Formula; Space group; System; Functional; Remark; Result
InAl3AsBi3; Cm; -; PET-OMat-S (machine-learned potential); without LO-TO splitting; highest-frequency Γ mode without LO–TO splitting 323 cm-1
Ni5S8; C2/m; +1% biaxial strain parallel to (001); MACE-MPA-0 (machine-learned potential); -; average volume per atom 16 Å^3/atom
Zr2LaNaO6; Pmma; -; r²SCAN; -; average volume per atom 13 Å^3/atom
GeSi3; P3m1; +2.4% biaxial strain parallel to (0001); GFN1-xTB (tight binding); -; average volume per atom 23 Å^3/atom